compound	system	theory	remark	zero-point energy correction to the reaction energy from separated reactants to separated products [eV]
hydrogen-passivated Si(100)-2×1 surface with one hydrogen atom on each dimer atom	etch step (*Si)2(*SiH)SiF + HF(g) + H2O(g) → (*Si)(*SiH)SiF2 + *SiH + H2O(g) (HF breaking the Si-Si back bond, with H2O as the proton's relay; doped with P; P in place of a subsurface Si, two bonds from the site), periodic slab with a lateral area of 1.18 nm²	r2SCAN+rVV10	a state is metallic, and so sensitive to the k-mesh; for very heavy doping, and the dopant's effect is uncertain by about 0.1 eV	0.00